Computed values

## OH on the bare molybdenum (110) surface, molecularly adsorbed at 0.89 per nm²
r2SCAN+rVV10 results
minimum O-Mo distance between adsorbate O and surface Mo: 2.14 angstrom
largest change in O–H bond distance upon adsorption: -0.009 angstrom